Computed values

When a rutile cell of 8 TiO$_2$ formula units with substitution of 1 Al for Ti and 1 F for O (most stable structure found, monoclinic Cm, (110) film epitaxially constrained to RuO$_2$, axes referred to ideal rutile with a ≤ b) is calculated with DFT (PBEsol) (remark: not checked against measurements), the lattice parameter a is 4.488 Å, the b is 4.488 Å, the unit-cell edge length c is 3.094 Å, the formula-unit volume is 31.14 Å3 and the max(abs(α − 90°), abs(β − 90°), abs(γ − 90°)) is 1.5 degrees.
When slip by 1/2[1$\bar{1}$0] on the (111) plane in cubic zinc telluride (ZnTe) in F$\bar{4}$3m (shuffle set, ε$_{xx}$ = ε$_{yy}$ = +2% with x and y in the slip plane) is calculated with LDA on r²SCAN geometries (remark: not checked against measurements), the unstable stacking-fault energy, also relaxed sideways is 699 mJ/m².
When Cl loss from GaCl(PH$_3$)⁺ to give Ga(PH$_3$)⁺ in the gas phase is calculated with ωB97M-V//ωB97X-D3(BJ) (remark: not checked against measurements), the dissociation energy (T = 0 K) is 1.66 eV.
We ran transition-state theory on optB88-vdW//r²SCAN+rVV10 on bis(ethylcyclopentadienyl)ruthenium adsorbed on a full inhibitor layer of butylphosphonic acid (bound by BuPO3H2 → PC4H10O3* + ½ H2; 5.4 per nm²) on bare W(110) (1.48 nm² cell) (remark: not checked against measurements; with estimated vibrations) and found that its log10 of the molecular desorption rate constant in s⁻¹ at 150 °C is 10.6, its log10 of the molecular desorption rate constant in s⁻¹ at 250 °C is 12.1 and its log10 of the molecular desorption rate constant in s⁻¹ at 350 °C is 13.1.
We ran r²SCAN molecular dynamics on one impact of a neutral 25 eV Ar atom on p(2×2)-reconstructed Si(100) (initially bare, buckled dimers) after an uptake of 13.5 F atoms nm⁻² (incident along the normal, aimed at a point 0.1 Å from the middle of the widest gap between the top atoms, on a line that passes 1.44 Å from F 0.5 Å below the top and 0.89 Å from Si 3.5 Å below the top, slab at 0 K, depths below the host's highest atom, negative above it) (remark: one trajectory, not a mean) and found that its net potential-energy increase ΔE$_p$ after 1.2 fs is -0.02 eV, its net potential-energy increase ΔE$_p$ after 7.1 fs is 0.00 eV, its net potential-energy increase ΔE$_p$ after 13 fs is 0.24 eV, its net potential-energy increase ΔE$_p$ after 19 fs is 1.28 eV, its net potential-energy increase ΔE$_p$ after 25.2 fs is 3.52 eV and its net potential-energy increase ΔE$_p$ after 31.9 fs is 3.31 eV.
We ran r²SCAN with semicore states on a Ga atom (bonded to 4 O at 1.83 to 1.88 Å) in amorphous In-Ga oxide (In:Ga = 2:1) (defect-free, quenched sample 1) (remark: such values missed their lab check; a learned potential made the glass; the sign means little, as η is near 1) and found that its ⁷¹Ga quadrupolar coupling constant C_Q is -10.2 MHz.
We ran harmonic transition-state theory on optB88-vdW//rev-vdW-DF2 on the surface reaction BH$_2$F_ads → BH$_2$_ads + F_ads on single-crystal Rh(211) (remark: the same calculation in rev-vdW-DF2 missed its lab check on barriers; only an estimate, as no saddle converged) and found that its log10 of the forward rate constant in s⁻¹ at 200 °C is -8.6, its log10 of the forward rate constant in s⁻¹ at 300 °C is -4.8, its log10 of the forward rate constant in s⁻¹ at 400 °C is -2.1, its log₁₀(k_−1/s⁻¹), reverse step, per site with θ = 1 for each reacting adsorbate, T = 300 °C is -0.3 and its log₁₀ of the surface reaction probability per collision from the gas phase at 300 °C is -3.9.
We ran r²SCAN-D4//ωB97X-D3(BJ) on the gas-phase dissociation Ta(NEtMe)2 → Ta(NEtMe) + NEtMe (remark: not checked against measurements) and found that its bond dissociation energy D_0 is 3.85 eV.
When the etch step (*Ge)(*GeF)(*Si)SiF + HF(g) → (*GeF)(*Si)SiF2 + *GeH (HF breaking the Si-Ge back bond) on (2×1) Si$_{0.5}$Ge$_{0.5}$(100) with one fluorine atom chemisorbed on each atom of the surface dimers (reacting Si initially bonded to F (1.59 Å), Si (2.35 Å), Ge (2.39 Å) and Ge (2.47 Å), breaking the 2.39 Å bond, cell area 1.22 nm²) is calculated with HSE06-D3(BJ)//r²SCAN+rVV10 (remark: r2SCAN+rVV10 missed its lab check on barriers; one random arrangement of the alloy), the activation energy from the adsorbed state is 1.66 eV, the saddle-point energy relative to the separated-reactant asymptote is 1.20 eV and the reverse activation energy is 1.63 eV.
When an unsupported 6-cation-layer (001) slab cleaved from ferroelectric o-Hf$_{0.5}$Zr$_{0.5}$O$_2$ (Pca21) (polar axis c, Hf and Zr in alternate planes, with 2 × (O added as a peroxide) on each face per 26 Å² cell, faces named by its polarization as cut) is calculated with LDA on r²SCAN+rVV10 geometries (remark: not checked against measurements), the E$_{rel}$ of the parent crystal (reference: bulk monoclinic P21/c) is 43.9 meV per cation.
We ran LC-ωPBE-D3(BJ)/SMD//B3LYP-D4 on the aqueous cleavage of the Si-O bond of Si(OSi(OH)3)2(OH)-OSi(OH)3 (a cluster model of SiO2) by F⁻ (3 additional explicit water molecules, 1 M etchant, associative mechanism) (remark: this method missed its lab check) and found that its maximum Gibbs energy rise from the reactants or any minimum to a later transition state at 25 °C is 67.1 kJ mol⁻¹ and its log10(k$_{Eyring}$/s⁻¹) per bond at 25 °C with 1 mol/L etchant is 1.0.
When a surface O atom (bonded to Si, and to Al of the adsorbate; 0.4 Å below the adsorbate-free surface's top heavy atom) beside the adsorbed product of the step O-AlMe(OiPr)* + NH3 → O-Al(NH2)(OiPr)* + CH4 (earlier: AlMe2(OiPr) monomer binds at O-H and loses Me as CH4) on α-cristobalite SiO2(101) with 4.9 single silanols per nm² (coverage 0.61 per nm²) is calculated with r²SCAN ΔSCF on r²SCAN+rVV10 geometries (remark: its lab check passed, but had no case like this; the product may have lower forms), the O 1s core-level binding energy (CLBE, from the surface's pre-adsorption vacuum level, aligned to one measured peak) is 536.89 eV, the O 1s relative binding energy (substrate line set to zero) is -1.08 eV, the initial-state O 1s chemical shift referenced to the substrate signal is -1.02 eV and the O 1s final-state shift vs. the substrate line is -0.06 eV.
When the gas-phase reaction CH3C(NH)NH2 → CH3CN + NH3 is calculated with ωB97M(2)//PBE0-D3(BJ) (remark: the same calculation in ωB97M-V missed its lab check on main-group barriers), the activation enthalpy at 298 K (one step) is 262.9 kJ mol⁻¹.
When an isolated neutral Si–La atom pair (lowest electronic state found, relative to the separated-atom limit) is calculated with scalar-relativistic CCSD(T) (remark: not checked against measurements; less sure, as one determinant describes the pair poorly), the interaction potential at an internuclear distance of 1.5 Å is 20.55 eV, the interaction potential at an internuclear distance of 1.6 Å is 12.81 eV and the interaction potential at an internuclear distance of 1.8 Å is 3.947 eV.
When gaseous AlH2Et (name: ethyldihydridoaluminium) is calculated with binary-encounter-Bethe (BEB) theory on Hartree-Fock orbitals with an ωB97M-V threshold (remark: not checked against measurements), the peak electron-impact total ionization cross section (TICS) is 9.69 Å² and the peak position of the electron-impact ionization cross section is 66 eV.
When monoclinic gallia (Ga$_2$O$_3$) in C2/m (monoclinic β-gallia structure, b < c < a, β = 104°, isotropic in-plane tensile strain in (100), stress-free along the normal) is calculated with r2SCAN meta-GGA (remark: past the first instability in r2SCAN), the strain energy at 8% biaxial strain is 90.7 meV/atom, the strain energy at 8.6% biaxial strain is 103.2 meV/atom, the strain energy at 9% biaxial strain is 111.2 meV/atom, the strain energy at 9.2% biaxial strain is 116.4 meV/atom, the strain energy at 9.5% biaxial strain is 121.3 meV/atom and the strain energy at 10% biaxial strain is 130.8 meV/atom.